Simulation summary

Crystal; Symmetry; Functional; Remark; Result; lab value
InGe2Sb; I-42d; DFT-r2SCAN; doubtful: two programs disagree under PBEsol; density 5.438 g/cm³; -
CdB2SiO6; R-3; DFT-HSE06; -; "density 4.686 g/cm³; mean distance to the nearest neighbour 1.509 Å; lattice constant a 4.594 Å; lattice constant c 15.01 Å; mean distance from the Cd site to its 6 nearest neighbours 2.332 Å"; -
AgCaSCl; R3m; r2SCAN+rVV10; -; "density 3.759 g/cm³; mean distance to the nearest neighbour 2.665 Å; lattice constant a 4.069 Å; lattice constant c 19.92 Å; mean distance from the Ag site to its 3 nearest neighbours 2.534 Å"; -
Cu2AgB; R3m; DFT-r2SCAN; -; "density 8.480 g/cm³; mean distance to the nearest neighbour 2.265 Å; lattice constant a 2.754 Å; lattice constant c 21.99 Å; mean distance from the Cu site to its 3 nearest neighbours 2.102 Å"; -
CaBaGe4O10; P1; DFT-r2SCAN; -; "density 5.402 g/cm³; mean distance to the nearest neighbour 1.867 Å; lattice constant a 5.583 Å; lattice constant b 5.628 Å; lattice constant c 6.979 Å; mean distance from Ca to its 8 nearest neighbours 2.520 Å"; -
TaCs3O8; I-42m; DFT-PBEsol; -; "density 5.266 g/cm³; mean distance to the nearest neighbour 1.902 Å; lattice constant a 7.378 Å; lattice constant c 8.200 Å; mean distance from the Cs site to its first shell of neighbours 3.184 Å"; a = 7.38, c = 8.36 Å (K3CrO8 type)
PbBePAs; I212121; DFT-r2SCAN; -; "density 6.051 g/cm³; mean distance to the nearest neighbour 2.326 Å; lattice constant a 5.596 Å; lattice constant b 5.596 Å; lattice constant c 11.29 Å; mean distance from the Pb site to its 4 nearest neighbours 2.665 Å"; -
AgAuLiLa; R3m; DFT-r2SCAN; -; "density 8.300 g/cm³; mean distance to the nearest neighbour 2.774 Å; lattice constant a 4.550 Å; lattice constant c 15.09 Å; mean distance from the Li site to its 10 nearest neighbours 2.945 Å"; -
TaBaN2; R-3m; DFT-r2SCAN; -; "density 9.952 g/cm³; mean distance to the nearest neighbour 2.326 Å; lattice constant a 3.251 Å; lattice constant c 18.94 Å; mean distance from the Ba site to its 6 nearest neighbours 2.792 Å"; -
Li2CdTi6C3; Cm; DFT-PBEsol; -; "density 4.278 g/cm³; mean distance to the nearest neighbour 2.313 Å; lattice constant a 5.252 Å; lattice constant b 9.086 Å; lattice constant c 7.545 Å; β of the conventional cell 104.2 °"; -
V2Ti; Fd-3m; DFT-r2SCAN; -; "density 5.595 g/cm³; mean distance to the nearest neighbour 2.649 Å; lattice constant a 7.085 Å; mean distance from the Ti site to its 16 nearest neighbours 2.970 Å"; -
WMoTi2Ge4Si4; C222; DFT-r2SCAN; -; "density 7.390 g/cm³; mean distance to the nearest neighbour 2.542 Å; lattice constant a 8.525 Å; lattice constant b 8.643 Å; lattice constant c 4.747 Å; mean distance from W to its 10 nearest neighbours 2.715 Å"; -